First-principles data

Ti3WN2 (space group Imm2)
functional: HSE06
remark: doubtful: the average over energy may be far from the value at the Fermi level itself, and can even change the other way
DOS within ~0.2 eV of EF: 0.454 states/eV per atom

PdGaSn (space group F-43m)
functional: HSE06
DOS within ~0.2 eV of EF: 0.290 states/eV per atom
⟨vF⟩: 12.10 10⁵ m/s
Voigt–Reuss–Hill shear modulus: 24.47 GPa
E_Hill: 67.38 GPa
elastic stiffness constant C11: 118.4 GPa
elastic stiffness constant C12: 77.51 GPa

RhPt3 (space group P4/mmm)
functional: PBEsol+SOC
DOS within ~0.2 eV of EF: 1.766 states/eV per atom

Mg3Ni2Cu (space group Cmmm)
functional: PBEsol
remark: doubtful
DOS within ~0.2 eV of EF: 0.439 states/eV per atom

V2Ru (space group P4/mmm)
functional: optB86b-vdW
DOS within ~0.2 eV of EF: 0.911 states/eV per atom

TaRhFe (space group P63/mmc)
functional: WC
DOS within ~0.2 eV of EF: 0.672 states/eV per atom

PdAg5 (space group Cmmm), under biaxial strain of +0.8% in the (100) plane
functional: r2SCAN+D3(BJ)-ATM
DOS within ~0.2 eV of EF: 0.246 states/eV per atom
elastic strain energy: 0.654 meV/atom
⟨σ∥⟩ (tension positive): 0.802 GPa

CaMg2Ag2 (space group I4/mmm)
functional: vdW-DF2
DOS within ~0.2 eV of EF: 0.522 states/eV per atom

ZnTi5 (space group P-6m2), keeping the MgTi5 lattice
functional: r2SCAN-L
DOS within ~0.2 eV of EF: 0.989 states/eV per atom

LaTi2Zn4 (space group I4/mmm)
functional: HISS
DOS within ~0.2 eV of EF: 0.484 states/eV per atom

TaMo8 (space group I4/mmm)
functional: HSE06
DOS within ~0.2 eV of EF: 0.392 states/eV per atom
Voigt–Reuss–Hill shear modulus: 134.8 GPa
E_Hill: 348.2 GPa
elastic stiffness constant C11: 513.1 GPa
elastic stiffness constant C12: 158.9 GPa
elastic stiffness constant C13: 162.3 GPa

MgIr2Al3 (space group P4/mmm)
functional: PBEsol
DOS within ~0.2 eV of EF: 0.296 states/eV per atom
direction-averaged Drude plasma frequency: 5.343 eV
free-carrier plasma energy in the ab plane: 4.934 eV
bare c-axis plasma frequency ωp,c: 6.078 eV
product of resistivity and electron mean free path, averaged over directions: 13.66 10⁻¹⁶ Ω m²
ρλ perpendicular to the c-axis: 15.35 10⁻¹⁶ Ω m²